According to r2SCANh, Sr₈LuHf₇N₁₆ (No. 12) has a calculated energy band gap of 0.00 eV.
According to DFT-r2SCAN, columbite MgNb₂O₆ has a net magnetic moment μ of 0.00 μB/atom.